* ordered Sn$_{0.5}$Ge$_{0.5}$S$_{1.75}$Se$_{0.25}$ (P3m1, no. 156): PET-OMAD-S+D3(BJ) (machine-learned potential) formation energy -0.45 eV/atom
* ordered GeS$_{0.25}$Se$_{0.5}$Te$_{0.25}$ (R3m, no. 160), neutral Ge vacancy (V$_{Ge}$) (site 4 of 4), 32 atoms per supercell, pure elements as reference: DFT (PBE) formation energy 0.56 eV
* TiSiO4 (I41md): DFT (PBE) (remark: doubtful: it includes the strain energy of another functional's geometry) formation energy -2.68 eV/atom
* ordered Hf$_{0.25}$Zr$_{0.75}$O$_2$ (P1, no. 1): DFT (PBEsol) formation energy -3.58 eV/atom
* ordered WSe$_{1.5}$Te$_{0.5}$ (Pmc2$_1$, no. 26), two-dimensional crystal, 2-layer slab: HSE06@PBE (remark: doubtful) ionization energy 5.30 eV
* Li$_2$H$_2$SO$_5$ (P2$_1$, no. 4): RPBE (remark: doubtful: it includes the strain energy of another functional's geometry) formation energy -1.52 eV/atom; vs observed: formation enthalpy = -411.57 kcal/mol (298 K)
* NiYC$_2$ (Amm2, no. 38), (010)-oriented surface, 4.5 Å thick film: DFT (LDA) density of states within about 0.2 eV of the Fermi level 0.721 states/eV per atom
* Hf$_2$InYO$_7$ (C2, no. 5): revTPSS (remark: doubtful: it includes the strain energy of another functional's geometry) energy of mixing from In2Hf2O7 and Y2Hf2O7 in the C2/m structure 2.389 meV/atom
* TaNbO5 (Cm), (010) surface, 3.8 Å film: AM05 ionization energy 6.44 eV
* ordered In$_{0.5}$Ga$_{0.5}$P$_{0.5}$As$_{0.5}$ (I2$_1$2$_1$2$_1$, no. 24): DFT (PBEsol) energy of mixing from In2PAs and Ga2PAs in the P-4m2 structure 6.279 meV/atom
* PtRh (R$\bar{3}$m, no. 166): BLYP density of states within about 0.2 eV of the Fermi level 1.798 states/eV per atom, mean Fermi velocity 4.044 10⁵ m/s
* Na4MgTe2Cl2 (I4/mmm): HSEsol calculated band gap 1.42 eV